We ran vdW-DF-C09 on a (001)-oriented surface of marrite (PbAgAsS3) (film thickness 3.6 Å) and found that its theoretical band gap is 1.45 eV.
When a (100)-oriented surface of orthorhombic RhRu3 (Imm2) (film thickness 6.7 Å) is calculated with DFT-HSE06, the theoretical band gap is 0.00 eV.
When monoclinic ordered RbKAgAs0.5P0.5 (Pm) is calculated with CAM-B3LYP, the theoretical band gap is 4.22 eV.
When scheelite-type strontium molybdate(VI) is calculated with DD-r2SCANH, the theoretical band gap is 6.44 eV.
When Ni7Zn3 (C2/m) is calculated with HISS, the theoretical band gap is 0.00 eV.
When a (100)-oriented surface of tetragonal Co2LaP2 (P4/nmm) (film thickness 8.0 Å) is calculated with PBEsol+DMFT, the theoretical band gap is 0.00 eV. In experiments on bulk Co2LaP2 (I4/mmm), the band gap is 0 eV (a metal, no gap).
We ran DFT-HSE06 on the (100) surface of Cd2SnSiAs4 (I-4) (6.0 Å film) and found that its theoretical band gap is 1.34 eV.
When HfTa4Nb5 (P4/mmm) is calculated with vdW-DF3-opt1, the theoretical band gap is 0.00 eV.
When hexagonal Mg3Ba (P63/mmc) is calculated with optPBE-vdW, the theoretical band gap is 0.00 eV.
We ran DFT-HSE06 on a (100)-oriented surface of tetragonal Pb2CsF5 (I4/mmm) (film thickness 9.4 Å) (remark: doubtful: the cells may differ in a second way, such as a distortion that only some of them made, so their differences needn't come from the stated change) and found that its theoretical band gap is 5.49 eV.
When a (11-20)-oriented surface of rhombohedral ZrSnBr6 (R-3) (film thickness 10.2 Å) is calculated with DFT-HSE06, the theoretical band gap is 2.92 eV.
We ran DFT-HSE06 on cubic Hg4PoTe3 (Pm-3m) and found that its theoretical band gap is 0.00 eV.
We ran DFT-HSE06 on cubic ZnAuPdMg (F-43m) and found that its theoretical band gap is 0.00 eV.
When orthorhombic Cs2SiF2Br2Cl2 (Fmmm) is calculated with DD-RSH-CAM, the theoretical band gap is 7.42 eV.
We ran DFT-HSE06 on a (010)-oriented surface of monoclinic GaCu2Y2 (C2/c) (film thickness 8.1 Å) and found that its theoretical band gap is 0.00 eV.
We ran DFT-HSE06 on a (10-10)-oriented surface of trigonal RhLiSe2 (P-3m1) (film thickness 6.5 Å) and found that its theoretical band gap is 0.72 eV.